{"formula": "Cs2NaAgF6", "sg": "Fm-3m, cubic", "xc": "PET-MAD-S 1.6 (machine-learned potential)", "formation energy from the elements [eV per atom]": -2.33}
{"formula": "La5Si3", "sg": "I4/mcm, tetragonal", "case": "[100]–[001] shear strain: +2.4%", "xc": "AM05", "D(E) averaged from about 0.4 eV below to about 0.4 eV above EF [states/eV per atom]": 0.937}
{"formula": "WMo3S3Te5", "sg": "Pm", "xc": "PBE0@PBE", "calculated Eg [eV]": 1.82}
{"formula": "NbReS2Se2", "sg": "P-6m2", "xc": "PBE+D3(BJ)", "mass density [g/cm3]": 7.243, "mean nearest-neighbour (NN) spacing [angstrom]": 2.489, "length of lattice vector a [angstrom]": 3.323, "lattice constant c [angstrom]": 12.02, "avg. NN distance at the Nb site (6 neighbors) [angstrom]": 2.575}